{"formula": "CsSr2Br4Cl", "sg": "I4/mcm", "xc": "r²SCAN", "optical dielectric constant calculated with r2SCAN": 3.08}